Simulation summary

With HSE06 on r²SCAN+rVV10 geometries, we obtain for Ce-substituted Pca2₁ Hf<sub>0.5</sub>Zr<sub>0.5</sub>O<sub>2</sub>, 12.5% of cation sites ((111) film with ε<sub>xx</sub> = ε<sub>yy</sub> = 0% in the film plane, one Hf<sub>14</sub>Zr<sub>14</sub>Ce<sub>4</sub>O<sub>64</sub> SQS supercell, all polar units switched together via the tetragonal phase) a computed band gap (at the transition state) of 4.0 eV.
Calculations on rock-salt CaO with 2 Mg for Ca in 16 formula units (one quasi-random cell, stress-free, space group Fmmm) with r²SCAN+rVV10 (remark: not checked against measurements) yield a computed band gap of 4.3 eV.
Calculations on an antiparallel bilayer of CdI2-type ZnBr2 on GaSe in AbbA BaC stacking (sites lettered from the bottom, anions in capitals, strained to a common lattice) with rev-vdW-DF2 (remark: not checked against measurements) yield a computed band gap of 1.8 eV.
With LDA, we obtain for monoclinic (P21/c) ZrO2 with Tb on 12.5% of the cation sites and compensating vacancies on 3.12% of the O sites (stress-free, one quasi-random Zr28Tb4O62 cell) (remark: not checked against measurements; 4f levels left out) a computed band gap (counting any defect levels) of 3.5 eV.